DFT results

B3 aluminum phosphide, substitutional Cr impurity at the Al site, charge state +1, 2 unpaired electrons; HSE06; onsite force constant Φ_ii of the chromium atom along any direction 12.2 eV/Å²